DFT results

Within mTASK, SnZr2S2Se4 (space group C2) is found to have an orientationally averaged effective hole mass (harmonic average) of 0.757 m_e.